First-principles data

formula	symmetry	functional	average electron effective mass [m_0]
K₂Mn₃Te₄ (potassium manganese telluride)	No. 72	r²SCAN+rVV10	3.20
C₆H₄Cl₂N₂O	No. 15	r²SCAN+rVV10	7.40
CaIBr	No. 11	r²SCAN+rVV10	0.80
RaMn₂P₂ (radium manganese phosphide)	No. 139	DFT (r2SCAN)	0.42
RbUI₄ (rubidium uranium iodide)	No. 12	r²SCAN+rVV10	1.40
CrUI₆ (chromium uranium iodide)	No. 12	r²SCAN+U+rVV10	3.20
PbMgSn2Br8	P2/m	r²SCAN+rVV10	0.60
K₃LaEr₂Se₆ (potassium lanthanum erbium selenide)	No. 12	r²SCAN+rVV10	0.58
Na₂Pt(SeO₃)₂	No. 12	DFT (r2SCAN)	1.40
CuFe₂O₄ (copper iron oxide)	No. 91	r²SCAN+U	1.20
SrGe₂As₂	No. 105	r²SCAN+rVV10	0.37
NaBa₃OsO₆ (sodium barium osmium oxide)	No. 167	DFT (r2SCAN)	7.20